We ran r²SCAN on Sc4Se3S in Cmmm and found that its electron–phonon coupling constant λ is 0.56, its share of the total EPC constant due to the three lowest-frequency phonon branches is 34 %, its T$_{c}$ is 1.9 K, its T$_{c}$^aniso is 2.2 K, its Tc (McMillan) is 2.1 K and its Tc (Allen-Dynes) is 2.2 K.